Computed values

Within r2SCAN, the (0001) eta-TiNi₃ surface (6.2 Å thick film) is found to have an E_vac − E_F of 5.03 eV.